{"formula": "an extra S atom in amorphous Ta2N", "case": "in one cell, at the highest saddle of the easiest endless path, with nearby atoms Ta 2.35, Ta 2.40, Ta 2.41, Ta 2.44, Ta 2.60, N 2.68, Ta 2.68 Å away, without zero-point energy", "xc": "PBEsol on rescaled r2SCAN geometries", "remark": "not checked against measurements; an unconverged hop may be higher; for H in metallic glasses such barriers are mostly above the measured ones; a learned potential made the glass", "activation energy of permeation (per atom, from triplet S2 gas) [eV]": 0.67}
{"formula": "excess hydrogen atom in a-W36Si14N50", "case": "mean of the supercells, without zero-point correction", "xc": "r²SCAN", "remark": "not checked against measurements; for H in metallic glasses such barriers are mostly above the measured ones; a learned potential made the glass", "activation energy of permeation (per atom, from H2 gas) [eV]": 1.23}
{"formula": "an extra B atom in amorphous TiSi", "case": "in one cell, at the highest saddle of the easiest endless path, with nearby atoms Si 1.97, Si 1.98, Ti 2.14, Ti 2.15, Ti 2.45 Å away, without zero-point energy", "xc": "RPBE on rescaled r2SCAN geometries", "remark": "not checked against measurements; for H in metallic glasses such barriers are mostly above the measured ones; a learned potential made the glass", "activation energy of permeation (per atom, from α-rhombohedral B) [eV]": 1.11, "activation energy of diffusion [eV]": 1.80}
{"formula": "excess carbon atom in a-Ta4N", "case": "mean of the supercells, without zero-point correction", "xc": "RPBE on rescaled r2SCAN geometries", "remark": "not checked against measurements; a cell of the glass isn't fully settled; the settled glass's own saddles weren't calculated, which makes the barrier unsure; for H in metallic glasses such barriers are mostly above the measured ones; a learned potential made the glass", "activation energy of permeation (per atom, from diamond) [eV]": 0.79}
{"formula": "an extra Ar atom in amorphous TiSi", "case": "in one cell, at the highest saddle of the easiest endless path, with nearby atoms Ti 2.31, Ti 2.33, Ti 2.38, Ti 2.52, Ti 2.92 Å away, without zero-point energy", "xc": "RPBE on rescaled r2SCAN geometries", "remark": "not checked against measurements; for H in metallic glasses such barriers are mostly above the measured ones; a learned potential made the glass", "activation energy of permeation (per atom, from Ar gas) [eV]": 7.90}
{"formula": "an extra O atom in amorphous TaB2", "case": "mean over cells, without zero-point energy", "xc": "RPBE on rescaled r2SCAN geometries", "remark": "not checked against measurements; a saddle's energy may be too low, if the glass itself settled; one hop may have a higher saddle; an unconverged hop may be higher; for H in metallic glasses such barriers are mostly above the measured ones; a learned potential made the glass", "activation energy of permeation (per atom, from triplet O2 gas) [eV]": 0.97}
{"formula": "excess oxygen atom in a-W50Si20N30", "case": "in one cell, at the highest saddle of the easiest endless path, with nearby atoms Si 1.69, Si 1.99, W 2.04, W 2.46 Å away, without zero-point energy", "xc": "r²SCAN", "remark": "not checked against measurements; for H in metallic glasses such barriers are mostly above the measured ones; a learned potential made the glass", "activation energy of permeation (per atom, from triplet O2 gas) [eV]": -0.33, "activation energy of diffusion [eV]": 2.61}
{"formula": "an extra F atom in amorphous W4N", "case": "in one cell, at the highest saddle of the easiest endless path, with nearby atoms W 2.05, W 2.07, W 2.50 Å away, without zero-point energy", "xc": "PBEsol on rescaled r2SCAN geometries", "remark": "not checked against measurements; an unconverged hop may be higher; for H in metallic glasses such barriers are mostly above the measured ones; a learned potential made the glass", "activation energy of permeation (per atom, from F2 gas) [eV]": 0.68}
{"formula": "an extra C atom in amorphous W2C", "case": "in one cell, at the highest saddle of the easiest endless path, with nearby atoms W 1.91, W 1.92, W 2.10, W 2.40 Å away, without zero-point energy", "xc": "r²SCAN", "remark": "not checked against measurements; exchange with the host's own atoms wasn't searched, and may be easier; for H in metallic glasses such barriers are mostly above the measured ones; a learned potential made the glass", "activation energy of permeation (per atom, from diamond) [eV]": 2.41, "activation energy of diffusion [eV]": 2.72}
{"formula": "excess sulfur atom in a-Ti35Al15N50", "case": "single cell, highest saddle of the easiest percolating path, neighbours N 1.69, Ti 2.28, Ti 2.31, Ti 2.40 Å, no ZPE", "xc": "PBEsol on rescaled r2SCAN geometries", "remark": "not checked against measurements; an unconverged hop may be higher; for H in metallic glasses such barriers are mostly above the measured ones; a learned potential made the glass", "activation energy of permeation (per atom, from triplet S2 gas) [eV]": 2.35}
{"formula": "an extra He atom in amorphous TaN", "case": "in one cell, at the highest saddle of the easiest endless path, with nearby atoms Ta 1.91, N 2.08, Ta 2.27 Å away, without zero-point energy", "xc": "PBEsol on rescaled r2SCAN geometries", "remark": "not checked against measurements; one hop may have a higher saddle; an unconverged hop may be higher; for H in metallic glasses such barriers are mostly above the measured ones; a learned potential made the glass", "activation energy of permeation (per atom, from He gas) [eV]": 3.13, "activation energy of diffusion [eV]": 2.49}
{"formula": "excess chlorine atom in a-Ti35Al15N50", "case": "mean of the supercells, without zero-point correction", "xc": "r²SCAN", "remark": "not checked against measurements; the glass itself settled at a saddle, which makes this unsure; a cell of the glass isn't fully settled; the settled glass's own saddles weren't calculated, which makes the barrier unsure; one hop may have a higher saddle; an unconverged hop may be higher; leaves out a cell with no converged saddle; for H in metallic glasses such barriers are mostly above the measured ones; a learned potential made the glass", "activation energy of permeation (per atom, from Cl2 gas) [eV]": 1.89}
{"formula": "an extra F atom in amorphous Ti47N33O20", "case": "in one cell, at the highest saddle of the easiest endless path, with nearby atoms Ti 1.94, Ti 1.97, Ti 2.01 Å away, without zero-point energy", "xc": "RPBE on rescaled r2SCAN geometries", "remark": "not checked against measurements; the glass itself settled at a saddle, which makes this unsure; for H in metallic glasses such barriers are mostly above the measured ones; a learned potential made the glass", "activation energy of permeation (per atom, from F2 gas) [eV]": -1.52}
{"formula": "excess oxygen atom in a-Hf41Si11N48", "case": "single cell, highest saddle of the easiest percolating path, neighbours Si 1.90, Hf 2.02, Hf 2.15 Å, no ZPE", "xc": "r²SCAN", "remark": "not checked against measurements; the glass itself settled at a saddle, which makes this unsure; for H in metallic glasses such barriers are mostly above the measured ones; a learned potential made the glass", "activation energy of permeation (per atom, from triplet O2 gas) [eV]": -2.62}
{"formula": "an extra H atom in amorphous Ru80P20", "case": "in one cell, at the highest saddle of the easiest endless path, with nearby atoms Ru 1.70, Ru 1.72, Ru 1.82 Å away, without zero-point energy", "xc": "RPBE on rescaled r2SCAN geometries", "remark": "the same calculation in r2SCAN missed its lab check on diffusion barriers; for H in metallic glasses such barriers are mostly above the measured ones; a learned potential made the glass", "activation energy of permeation (per atom, from H2 gas) [eV]": 0.69, "activation energy of diffusion [eV]": 0.63}
{"formula": "excess nitrogen atom in a-Al60Ti40", "case": "mean of the supercells, without zero-point correction", "xc": "PBEsol on rescaled r2SCAN geometries", "remark": "not checked against measurements; for H in metallic glasses such barriers are mostly above the measured ones; a learned potential made the glass", "activation energy of permeation (per atom, from N2 gas) [eV]": -1.11, "activation energy of diffusion [eV]": 2.00}
{"formula": "an extra Cl atom in amorphous Ta50C25N25", "case": "in one cell, at the highest saddle of the easiest endless path, with nearby atoms Ta 2.44, Ta 2.48, C 2.49, Ta 2.51, Ta 2.62, N 2.70, C 2.76, N 2.77, C 2.79, Ta 2.83, Ta 3.00 Å away, without zero-point energy", "xc": "r²SCAN", "remark": "not checked against measurements; for H in metallic glasses such barriers are mostly above the measured ones; a learned potential made the glass", "activation energy of permeation (per atom, from Cl2 gas) [eV]": 4.29}
{"formula": "excess helium atom in a-Ti37Al27C36", "case": "single cell, highest saddle of the easiest percolating path, neighbours Ti 1.80, Al 2.16, Al 2.36 Å, no ZPE", "xc": "PBEsol on rescaled r2SCAN geometries", "remark": "not checked against measurements; for H in metallic glasses such barriers are mostly above the measured ones; a learned potential made the glass", "activation energy of permeation (per atom, from He gas) [eV]": 2.79, "activation energy of diffusion [eV]": 1.29}
{"formula": "excess hydrogen atom in a-W2C", "case": "single supercell, highest TS on the easiest percolation path, d(W) = 1.76, 1.77, 1.81 Å, w/o ZPE", "xc": "PBEsol on rescaled r2SCAN geometries", "remark": "not checked against measurements; for H in metallic glasses such barriers are mostly above the measured ones; a learned potential made the glass", "activation energy of permeation (per atom, from H2 gas) [eV]": 0.69, "activation energy of diffusion [eV]": 1.07}
{"formula": "excess hydrogen atom in a-Ru37Ta37N26", "case": "mean of the supercells, without zero-point correction", "xc": "RPBE on rescaled r2SCAN geometries", "remark": "not checked against measurements; for H in metallic glasses such barriers are mostly above the measured ones; a learned potential made the glass", "activation energy of permeation (per atom, from H2 gas) [eV]": 0.57, "activation energy of diffusion [eV]": 0.71}